DFT results

Crystal & Space group & Theory & r²SCAN energy gap with spin-orbit interaction [eV] \\
\hline
CaZrN2 & R-3m & r²SCAN with spin–orbit coupling & 0.81 \\